At the r2SCAN+rVV10 level, the reaction Si-O + H2S → Si-SH + H-O of one molecule with one Si-O bond in phosphosilicate glass (P/Si molar ratio 0.125, simulated as Si32P4O74) (lowest found in a search over such bonds) (remark: barely checked against measurements; the glass is a bond-switching model; probably about 0.2 eV too low, to judge by coupled cluster on molecules) shows a transition-state energy (relative to the free gas and the empty glass) of 1.02 eV. According to r2SCAN on r2SCAN+rVV10 geometries, the reaction Hf-O + NH3 → Hf-NH2 + H-O of one molecule with one Hf-O bond in amorphous Hf2Si2O5N2 network (at one 2.24 Å bond picked for a low transition state, with the attacked Hf bonded to 6 O, and the leaving O to 1 Si and 2 Hf at angles of 98° and 142° to the bond) (remark: barely checked against measurements; a learned potential made the glass; other bonds change too; probably about 0.2 eV too low, to judge by coupled cluster on molecules; the search is unsure in glasses with a metal; includes a lasting rearrangement of the glass) has a transition-state energy (relative to the free gas and the empty glass) of 0.00 eV. According to RPBE//r2SCAN+rVV10, the etch step (*N)2(*NH)SiF + Cl(g) → (*N)2SiClF + *NH• (Cl• breaking the Si-N back bond (to *NH), from the Si side) on β-Si3N4(0001) with 6.0 F and 6.0 NH per nm² (1.50 nm² cell) (remark: r2SCAN+rVV10 missed its lab check on barriers; a higher saddle may lie on the way; a lower path may exist; any barrier to the etchant's arrival is left out; semilocal DFT tends to lower or remove radicals' barriers; the saddle covers only a later part of the step; the saddle may be that of another motion; without the halogen atom's spin-orbit coupling) has a transition-state energy (relative to the separated reactants) of 4.10 eV. At the r2SCAN+rVV10 level, the reaction Si-Si + HCl → Si-Cl + H-Si of one molecule with one Si-Si bond in amorphous SiOₓ with x = 1.5 (modelled as Si44O66) (at one 2.31 Å bond picked as typical, with the attacked Si bonded to 1 O and 3 Si, and the leaving Si to 3 O and 1 Si at angles of 105°, 111° and 116° to the bond) (remark: barely checked against measurements; the glass is a bond-switching model; other bonds change too; probably about 0.2 eV too low, to judge by coupled cluster on molecules) shows a transition-state energy (relative to the free gas and the empty glass) of 1.46 eV and an activation barrier (from the molecule's lowest state beside the bond) of 1.81 eV. At the PBE0-D3(BJ) on r2SCAN+rVV10 geometries level, the reaction Si-H + H2 → Si-H + H2 of one molecule with one Si-H bond in Si46N32C26H28 model of a-SiCN:H at 21 at% H (at one 1.49 Å bond picked as typical, with the attacked Si bonded to 1 H, 2 N and 1 C, and the leaving H to 1 Si) (remark: barely checked against measurements; the glass is a bond-switching model; other bonds change too; this glass's gap and easiest reactions may be those of defects; probably about 0.2 eV too low, to judge by coupled cluster on molecules) shows a transition-state energy (relative to the free gas and the empty glass) of 2.50 eV and an activation barrier (from the molecule's lowest state beside the bond) of 2.67 eV. According to PBE0-D3(BJ) on r2SCAN+rVV10 geometries, the reaction Zr-O + H2 → Zr-H + H-O of one molecule with one Zr-O bond in amorphous Zr2Al2O7 network (at one 2.23 Å bond picked for a low transition state, with the attacked Zr bonded to 7 O, and the leaving O to 3 Zr at angles of 87° and 146° to the bond) (remark: barely checked against measurements; a learned potential made the glass; other bonds change too; probably about 0.2 eV too low, to judge by coupled cluster on molecules; the search is unsure in glasses with a metal) has a transition-state energy (relative to the free gas and the empty glass) of 0.92 eV and an activation barrier (from the molecule's lowest state beside the bond) of 0.39 eV. At the r2SCAN+rVV10 level, the reaction Si-N + HCl → Si-Cl + H-N of one molecule with one Si-N bond in amorphous Si4O5N2 (lowest found in a search over such bonds) (remark: barely checked against measurements; a learned potential made the glass; probably about 0.2 eV too low, to judge by coupled cluster on molecules; the attacked bond doesn't fully break) shows a transition-state energy (relative to the free gas and the empty glass) of -0.41 eV. At the PBE0-D3(BJ) on r2SCAN+rVV10 geometries level, the reaction Si-OH + CH3OH → Si-OCH3 + H2O of one molecule with one Si-OH bond in amorphous SiO2 with one OH group to six Si (modelled as Si36O75H6) (at one 1.61 Å bond picked for a low transition state, with the attacked Si bonded to 4 O, and the leaving O to 1 H and 1 Si at an angle of 120° to the bond) (remark: barely checked against measurements; the glass is a bond-switching model; probably about 0.2 eV too low, to judge by coupled cluster on molecules) shows a transition-state energy (relative to the free gas and the empty glass) of 0.59 eV and an activation barrier (from the molecule's lowest state beside the bond) of 0.93 eV. According to r2SCAN+rVV10, the reaction W-O + HBr → W-Br + H-O of one molecule with one W-O bond in amorphous WO3 (mean over 2 typical bonds) (remark: barely checked against measurements; a learned potential made the glass; its cells are open ones, with large voids; probably about 0.2 eV too low, to judge by coupled cluster on molecules; the search is unsure in glasses with a metal; many such bonds gave no path; at some sites the attacked bond doesn't fully break) has a transition-state energy (relative to the free gas and the empty glass) of 0.37 eV. According to RPBE//r2SCAN+rVV10, the reaction O-Ta(NMe2)4* + OH → O-Ta(NMe2)3(OH)* + NMe2 (ligand's substitution by a radical; following O-H* + Ta(NMe2)5 → O-Ta(NMe2)4* + HNMe2; the grafted Ta is bonded to one O of the surface) on OH-terminated α-cristobalite SiO2(101), 4.9 single SiOH/nm² (1.63 nm² cell) (remark: not checked against measurements; a lower path may exist; the saddle may be that of another motion) has a transition-state energy (relative to the separated reactants) of -1.70 eV and a reverse barrier (from an intermediate) of 0.63 eV. According to r2SCAN+rVV10, the reaction Si-H + H2 → Si-H + H2 of one molecule with one Si-H bond in amorphous silicon nitride with excess silicon and 13 at.% incorporated H (SiN:H, simulated as Si52N56H16) (at one 1.5 Å bond picked for a low transition state, with the attacked Si bonded to 1 H, 1 N and 2 Si, and the leaving H to 1 Si) (remark: barely checked against measurements; the glass is a bond-switching model; probably about 0.2 eV too low, to judge by coupled cluster on molecules; a higher saddle may lie on the way) has a transition-state energy (relative to the free gas and the empty glass) of 2.33 eV and an activation barrier (from the molecule's lowest state beside the bond) of 0.94 eV. According to r2SCAN on r2SCAN+rVV10 geometries, the reaction Si-H + CH3OH → Si-OCH3 + H2 of one molecule with one Si-H bond in non-crystalline SiC hydrogenated to 42 at.% H (cell formula Si40C44H60) (mean over 3 typical bonds) (remark: barely checked against measurements; the glass is a bond-switching model; probably about 0.2 eV too low, to judge by coupled cluster on molecules) has a transition-state energy (relative to the free gas and the empty glass) of 2.92 eV and an activation barrier (from the molecule's lowest state beside the bond) of 2.30 eV. At the r2SCAN+rVV10 level, the reaction Si-O + CH3OH → Si-OCH3 + H-O of one molecule with one Si-O bond in organosilicate glass (SiCOH) with 25% of its bridges as Si-CH2-Si (Si32C16O48H32 model) (at one 1.62 Å bond picked as typical, with the attacked Si bonded to 3 O and 1 C, and the leaving O to 2 Si at an angle of 143° to the bond) (remark: barely checked against measurements; the glass is a bond-switching model; probably about 0.2 eV too low, to judge by coupled cluster on molecules; a higher saddle may lie on the way) shows a transition-state energy (relative to the free gas and the empty glass) of 1.68 eV and an activation barrier (from the molecule's lowest state beside the bond) of 2.28 eV. At the r2SCAN+rVV10 level, the reaction B-O + CH3OH → B-OCH3 + H-O of one molecule with one B-O bond in borophosphosilicate glass with a 3:2:14 molar ratio of boron to phosphorus to silicon (model composition Si28B6P4O75) (at one 1.35 Å bond picked as typical, with the attacked B bonded to 3 O, and the leaving O to 1 B and 1 Si at an angle of 149° to the bond) (remark: barely checked against measurements; the glass is a bond-switching model; probably about 0.2 eV too low, to judge by coupled cluster on molecules; the attacked bond doesn't fully break; the energy may include a settling of the glass) shows a transition-state energy (relative to the free gas and the empty glass) of 1.15 eV. According to PBE0-D3(BJ) on r2SCAN+rVV10 geometries, the reaction Ga-O + NH3 → Ga-NH2 + H-O of one molecule with one Ga-O bond in amorphous InGaZnO4 (at one 1.84 Å bond picked as typical, with the attacked Ga bonded to 4 O, and the leaving O to 2 Ga and 1 Zn at angles of 115° and 122° to the bond) (remark: barely checked against measurements; a learned potential made the glass; other bonds change too; probably about 0.2 eV too low, to judge by coupled cluster on molecules; the search is unsure in glasses with a metal; the attacked bond doesn't fully break; includes a lasting rearrangement of the glass) has a transition-state energy (relative to the free gas and the empty glass) of 1.86 eV. At the r2SCAN+rVV10 level, the etch step Cl(g) → Cl (on its neighbour Si), with the surface's C-Si (the named bond) parted (the first reaction of Cl• near the C-Si dimer bond of (*Si)2(*SiCl)CCl; C in place of the reacting Si atom) on Si(100)-(2×1):Cl with one Cl on each dimer atom (1.18 nm² cell) (remark: this method missed its lab check on barriers; another bond may react more easily; semilocal DFT tends to lower or remove radicals' barriers; the etchant has already bound at the start; the saddle may be that of another motion; without the halogen atom's spin-orbit coupling) shows a transition-state energy (relative to the separated reactants) of -0.29 eV. According to r2SCAN+rVV10, the reaction Si-C + CH3OH → Si-OCH3 + H-C of one molecule with one Si-C bond in amorphous SiOCN with 11% H (modelled as Si40O40N18C10H14) (at one 1.88 Å bond picked as typical, with the attacked Si bonded to 2 O, 1 N and 1 C, and the leaving C to 2 H and 2 Si at angles of 106°, 106° and 129° to the bond) (remark: barely checked against measurements; the glass is a bond-switching model; probably about 0.2 eV too low, to judge by coupled cluster on molecules) has a transition-state energy (relative to the free gas and the empty glass) of 1.84 eV and an activation barrier (from the molecule's lowest state beside the bond) of 1.87 eV. According to PBE0-D3(BJ) on r2SCAN+rVV10 geometries, the reaction Ge-S + NH3 → Ge-NH2 + H-S of one molecule with one Ge-S bond in amorphous GeS2 network (lowest found in a search over such bonds) (remark: barely checked against measurements; a learned potential made the glass; probably about 0.2 eV too low, to judge by coupled cluster on molecules; the attacked bond doesn't fully break) has a transition-state energy (relative to the free gas and the empty glass) of -0.28 eV. According to rev-vdW-DF2 on r2SCAN+rVV10 geometries, the reaction Mg-O + NH3 → Mg-NH2 + H-O of one molecule with one Mg-O bond in amorphous CaMgSi2O6 (mean over 3 typical bonds) (remark: barely checked against measurements; a learned potential made the glass; probably about 0.2 eV too low, to judge by coupled cluster on molecules; the search is unsure in glasses with a metal; many such bonds gave no path; at some sites the attacked bond doesn't fully break; at some sites the product is barely a minimum) has a transition-state energy (relative to the free gas and the empty glass) of 1.88 eV. According to rev-vdW-DF2 on r2SCAN+rVV10 geometries, the reaction Sn-O + H2O → Sn-OH + H-O of one molecule with one Sn-O bond in amorphous SnO2 network (at one 1.93 Å bond picked for a low transition state, with the attacked Sn bonded to 5 O, and the leaving O to 2 Sn at an angle of 128° to the bond) (remark: barely checked against measurements; a learned potential made the glass; probably about 0.2 eV too low, to judge by coupled cluster on molecules; the search is unsure in glasses with a metal; the attacked bond doesn't fully break) has a transition-state energy (relative to the free gas and the empty glass) of -0.19 eV. At the r2SCAN on r2SCAN+rVV10 geometries level, the reaction Al-O + H2 → Al-H + H-O of one molecule with one Al-O bond in amorphous HfAl2O5 network (at one 1.73 Å bond picked for a low product, with the attacked Al bonded to 4 O, and the leaving O to 3 Al at angles of 116° and 125° to the bond) (remark: barely checked against measurements; a learned potential made the glass; probably about 0.2 eV too low, to judge by coupled cluster on molecules; the search is unsure in glasses with a metal; the attacked bond doesn't fully break) shows a transition-state energy (relative to the free gas and the empty glass) of 1.57 eV and an activation barrier (from the molecule's lowest state beside the bond) of 0.97 eV. According to rev-vdW-DF2 on r2SCAN+rVV10 geometries, the reaction Si-Si + H2 → Si-H + H-Si of one molecule with one Si-Si bond in amorphous SiOₓ with x = 1.75 (modelled as Si40O70) (mean over 2 typical bonds) (remark: barely checked against measurements; the glass is a bond-switching model; probably about 0.2 eV too low, to judge by coupled cluster on molecules; many such bonds gave no path) has a transition-state energy (relative to the free gas and the empty glass) of 2.60 eV and an activation barrier (from the molecule's lowest state beside the bond) of 2.70 eV. According to rev-vdW-DF2 on r2SCAN+rVV10 geometries, the reaction Si-CH3 + H2S → Si-SH + CH4 of one molecule with one Si-CH3 bond in organosilicate glass (SiCOH) with one methyl group to three Si (modelled as Si30C10O55H30) (mean over 3 typical bonds) (remark: barely checked against measurements; the glass is a bond-switching model; probably about 0.2 eV too low, to judge by coupled cluster on molecules; at some sites the saddle has a second imaginary mode) has a transition-state energy (relative to the free gas and the empty glass) of 2.37 eV and an activation barrier (from the molecule's lowest state beside the bond) of 2.77 eV. At the r2SCAN on r2SCAN+rVV10 geometries level, the reaction Si-O + H2 → Si-H + H-O of one molecule with one Si-O bond in amorphous Zn2SiO4 network (at one 1.68 Å bond picked as typical, with the attacked Si bonded to 4 O, and the leaving O to 1 Si and 3 Zn at angles of 87°, 108° and 108° to the bond) (remark: barely checked against measurements; a learned potential made the glass; other bonds change too; probably about 0.2 eV too low, to judge by coupled cluster on molecules; the search is unsure in glasses with a metal; reducing the cations instead may be far more favourable; the highest of 2 saddles) shows a transition-state energy (relative to the free gas and the empty glass) of 2.50 eV and an activation barrier (from the molecule's lowest state beside the bond) of 2.34 eV. At the rev-vdW-DF2 on r2SCAN+rVV10 geometries level, the reaction Ti-O + H2 → Ti-H + H-O of one molecule with one Ti-O bond in amorphous SrTiO3 network (at one 1.98 Å bond picked for a low transition state, with the attacked Ti bonded to 5 O, and the leaving O to 3 Ti and 1 Sr at angles of 96°, 107° and 156° to the bond) (remark: barely checked against measurements; a learned potential made the glass; other bonds change too; probably about 0.2 eV too low, to judge by coupled cluster on molecules; the search is unsure in glasses with a metal; reducing the cations instead may be far more favourable; the attacked bond doesn't fully break) shows a transition-state energy (relative to the free gas and the empty glass) of 0.85 eV. At the r2SCAN on r2SCAN+rVV10 geometries level, the reaction Si-C + CH3OH → Si-OCH3 + H-C of one molecule with one Si-C bond in non-crystalline silicon oxycarbide containing 9 atom % C but no H (simulation cell Si42C10O64) (at one 1.92 Å bond picked as typical, with the attacked Si bonded to 2 O and 2 C, and the leaving C to 4 Si at angles of 100°, 110° and 113° to the bond) (remark: barely checked against measurements; the glass is a bond-switching model; probably about 0.2 eV too low, to judge by coupled cluster on molecules) shows a transition-state energy (relative to the free gas and the empty glass) of 3.58 eV and an activation barrier (from the molecule's lowest state beside the bond) of 3.88 eV. At the r2SCAN+rVV10 level, the reaction Si-CH3 + HBr → Si-Br + CH4 of one molecule with one Si-CH3 bond in organosilicate glass (SiCOH) with CH3/Si = 1 (Si22C22O33H66 model) (at one 1.84 Å bond picked as typical, with the attacked Si bonded to 3 O and 1 C, and the leaving C to 3 H and 1 Si at angles of 109°, 112° and 112° to the bond) (remark: barely checked against measurements; the glass is a bond-switching model; probably about 0.2 eV too low, to judge by coupled cluster on molecules) shows a transition-state energy (relative to the free gas and the empty glass) of 1.48 eV and an activation barrier (from the molecule's lowest state beside the bond) of 1.96 eV. According to r2SCAN+rVV10, the reaction OH* + N2H4 → NHNH2* + H2O (surface group's replacement) on hydroxylated wurtzite ZnO(0001) with 5.6×10¹⁴ cm⁻² bridging OH groups (1.08 nm² cell) (remark: not checked against measurements; the polar slab has an unscreened field; the product isn't quite the equation's) has a transition-state energy (relative to the separated reactants) of -1.31 eV and a reverse barrier (from the adsorbed products) of 0.07 eV. According to HSE06-D3(BJ)//r2SCAN+rVV10 with a ωB97M-V cluster correction, the etch step (*Ge)(*Si)(*SiCl)GeCl + Cl(g) → (*Ge)(*SiCl)GeCl2 + *Si• (Cl• breaking the Ge-Si back bond, from the Ge side) on Si0.5Ge0.5(100)-(2×1) slab with every dimer atom bonded to a single Cl (at a site where one Ge atom starts bonded to Cl at 2.16, Si at 2.41, Si at 2.47, Ge at 2.44 Å, 1.22 nm² cell) (remark: r2SCAN+rVV10 missed its lab check on barriers; one random arrangement of the alloy; other bonds change too; semilocal DFT tends to lower or remove radicals' barriers; the saddle may be that of another motion; without the halogen atom's spin-orbit coupling) has a transition-state energy (relative to the separated reactants) of -0.06 eV. According to rev-vdW-DF2 on r2SCAN+rVV10 geometries, the reaction Si-O + CH3OH → Si-OCH3 + H-O of one molecule with one Si-O bond in amorphous Si2N2O network (at one 1.61 Å bond picked as typical, with the attacked Si bonded to 3 O and 1 N, and the leaving O to 2 Si at an angle of 114° to the bond) (remark: barely checked against measurements; a learned potential made the glass; probably about 0.2 eV too low, to judge by coupled cluster on molecules; the attacked bond doesn't fully break) has a transition-state energy (relative to the free gas and the empty glass) of 3.80 eV and an activation barrier (from the molecule's lowest state beside the bond) of 2.06 eV. At the r2SCAN on r2SCAN+rVV10 geometries level, the reaction C=C + NH3 → C(NH2)-CH of one molecule with one C=C bond in hydrogenated amorphous carbon (a-C:H) with 36% H (modelled as C96H54) (at one 1.36 Å bond picked for a low transition state, with the attacked C bonded to 3 C, and the double bond's other C to 3 C at angles of 117° and 124° to the bond) (remark: barely checked against measurements; the glass is a bond-switching model; probably about 0.2 eV too low, to judge by coupled cluster on molecules) shows a transition-state energy (relative to the free gas and the empty glass) of 2.02 eV and an activation barrier (from the molecule's lowest state beside the bond) of 1.13 eV. At the HSE06-D3(BJ)//r2SCAN+rVV10 level, the reaction O-H* + MgCp2 → O-Mg(C5H5)* + CpH (first ligand exchange) on monoclinic ZrO2(-111), hydroxylated with 2.3 nm⁻² terminal OH, 2.3 nm⁻² bridging OH and 2.3 nm⁻² H2O (1.33 nm² cell) (remark: r2SCAN+rVV10 missed its lab check on barriers; a higher saddle may lie on the way) shows a transition-state energy (relative to the separated reactants) of -1.07 eV and a reverse barrier (from the adsorbed products) of 0.77 eV.